crystal, symmetry, system, method, remark, result, observed
orthorhombic BaF2, Pnma, -, PET-OMAD-S (machine-learned potential), -, B0 56 GPa, bulk modulus 79 GPa (PbCl2 type)
PtSnSeS2, "C2/m, monoclinic", ε_biax = -0.75% in the (010) plane, r2SCAN+rVV10, -, lowest Γ-point phonon frequency excluding acoustic modes (imaginary reported as negative) 30.12 1/cm, -
cubic VC, -, -, r2SCAN, -, electronic density of states near the Fermi level (within about 0.2 eV) 0.541 states/eV per atom; average Fermi velocity 4.873 10⁵ m/s, -
Sr2AgGa, "Fm-3m, cubic", -, HSE06, doubtful: it includes the strain energy of another functional's geometry, formation energy per atom -0.3 eV per atom, -
ZrTi3C2S2, "P3m1, trigonal", -, PBEsol, -, "lowest Γ-point phonon frequency excluding acoustic modes (imaginary reported as negative) 137.8 1/cm; ρab (phonon-limited, 300 K) 13.62 micro-ohm cm; 300 K lattice-scattering resistivity along c 20.71 micro-ohm cm; electron-phonon coupling constant λ 0.107; electron mean free path at 300 K 21.20 nm", -
2H-CuAlO2, P63/mmc, -1.5% uniaxial strain along [1-100], MS-B86bl, -, energy relative to the unstrained structure 2.024 meV per atom; applied uniaxial stress (σ > 0 for tension) -4.385 GPa, -
CaPbS2, "R-3m, rhombohedral", -, AFQMC, -, cohesion energy 4.332 eV per atom, -
RbK2LaCl6, "R3, rhombohedral", -, PBEsol, -, B0 15 GPa, -